| Formula | Symmetry | System | measured | Method | Computed smallest direct gap [eV] |
|---|---|---|---|---|---|
| BeTe | P$\bar{3}$m1, #164 | - | BeTe (zinc blende, F-43m): smallest direct gap 4.1 eV (300 K, optical reflection) | GW (G0W0 from PBE) | 3.648 |
| RbAgI$_2$O$_6$ | Pm, #6 | lattice fixed to that of RbKI$_2$O$_6$ | - | DD-RSH-CAM | 4.302 |
| In3AlSbAs3 | Pmm2 | on the lattice of In3AlSbP3 | - | GW (G0W0 from r2SCAN) | 1.204 |
| zircon-type LuPO$_4$ | I4$_1$/amd, #141 | uniaxial strain ε = -1.5% along [001] | unstrained LuPO4 (I41/amd): band gap 8.27 eV (approximate) | sX-LDA | 7.844 |
| CaCd$_2$Zn$_2$Te$_5$ | Imm2, #44 | - | - | DFT (PBEsol) | 1.032 |
| Fr$_2$RbH$_3$ | I4/mmm, #139 | - | - | DFT (PBEsol) | 1.880 |
| BaZnOS | P6$_3$mc, #186 | - | - | mTASK | 4.129 |
| Mg$_2$Cd$_5$Se$_2$Te$_5$ | R3m, #160 | - | - | B1WC | 1.288 |